Q: What does r2SCAN give for Br on the O site in m-HfO2 (charge +3, on the O site with 3 Hf at 2.04 to 2.14 Å, atom: Hf with 6 O at 1.99 to 2.30 Å and 1 Br at 2.55 Å, 2.4 Å from the defect)?
A: The net Bader charge on Hf in the ground state is 2.55 e and the change in Hf Bader charge relative to the perfect crystal is -0.10 e.